{"formula": "AgBiGe2P4", "sg": "I-4", "xc": "DFT (PBE)", "E_form [eV/atom]": 0.1}
{"formula": "Cu2Al2S3Se", "sg": "C2", "xc": "DFT (PBEsol)", "E_form [eV/atom]": -0.8}
{"formula": "Zr3TiO6S2", "sg": "Pm", "xc": "SevenNet-l3i5 (machine-learned potential)", "E_form [eV/atom]": -2.7}
{"formula": "HfSiC2", "sg": "Pmm2", "xc": "DFT (PBEsol)", "remark": "doubtful: it includes the strain energy of another functional's geometry", "E_form [eV/atom]": 0.4}
{"formula": "BaMgGe", "sg": "F-43m", "xc": "DFT (r2SCAN)", "E_form [eV/atom]": -0.4}
{"formula": "Hg2ZnTe3", "sg": "I-4m2", "xc": "DFT (PBE)", "E_form [eV/atom]": -0.3}
{"formula": "ordered Ge0.25Si0.75C", "sg": "Cm", "xc": "DFT (PBE)", "remark": "doubtful: it includes the strain energy of another functional's geometry", "E_form [eV/atom]": -0.1}
{"formula": "IrCu", "sg": "R-3m", "case": "started as C2/m", "xc": "DFT (PBEsol)", "E_form [eV/atom]": 0.1}
{"formula": "In3AsSb2", "sg": "I-4m2", "xc": "DFT (PBEsol)", "E_form [eV/atom]": -0.1}
{"formula": "Ge4S2SeTe", "sg": "Pmmm", "xc": "PET-OMAD-S (machine-learned potential)", "E_form [eV/atom]": -0.2}
{"formula": "AgAuSn", "sg": "I4/mmm", "xc": "PET-OMat-S (machine-learned potential)", "E_form [eV/atom]": -0.1}
{"formula": "Mg4As2S", "sg": "P3m1", "case": "P3m1 configuration, 25% heteroatomic pairs", "xc": "PET-OMat-S (machine-learned potential)", "E_form [eV/atom]": -0.6}
{"formula": "W2MoGe2Si4", "sg": "C2/m", "xc": "PET-OMAD-S (machine-learned potential)", "E_form [eV/atom]": -0.4}
{"formula": "As2Os2O7", "sg": "Fd-3m", "xc": "DFT (PBEsol)", "E_form [eV/atom]": -0.9}
{"formula": "Ta2InSnS4", "sg": "P-6m2", "xc": "PET-MAD-S 1.6 (machine-learned potential)", "E_form [eV/atom]": -1.0}
{"formula": "V3Mn3B4", "sg": "Amm2", "xc": "DFT (PBE)", "E_form [eV/atom]": -0.6}
{"formula": "TiW", "sg": "R-3m", "xc": "DFT (PBE)", "E_form [eV/atom]": 0.3}
{"formula": "Mo4SSeTe6", "sg": "Pm", "xc": "DFT (PBE)", "remark": "doubtful: it includes the strain energy of another functional's geometry", "E_form [eV/atom]": -0.4}
{"formula": "Y4Te3", "sg": "R-3m", "xc": "DFT (r2SCAN)", "remark": "doubtful: it includes the strain energy of another functional's geometry", "E_form [eV/atom]": -1.3}
{"formula": "Ti2CuAl", "sg": "P4/mmm", "xc": "DFT (PBEsol)", "remark": "doubtful: it includes the strain energy of another functional's geometry", "E_form [eV/atom]": -0.2}
{"formula": "Pt2Ge", "sg": "Pnma", "xc": "WC", "remark": "doubtful: it includes the strain energy of another functional's geometry", "E_form [eV/atom]": -0.4}
{"formula": "ordered Hf0.5Zr0.5O2", "sg": "P21/c", "xc": "DFT (PBEsol)", "remark": "doubtful: it includes the strain energy of another functional's geometry", "E_form [eV/atom]": -3.5}
{"formula": "Ni3In3Sn2", "sg": "Pm", "xc": "PET-OMat-S (machine-learned potential)", "E_form [eV/atom]": 0.0}
{"formula": "RbNa2CoO3", "sg": "Pmmn", "xc": "PBE+U", "E_form [eV/atom]": -1.6}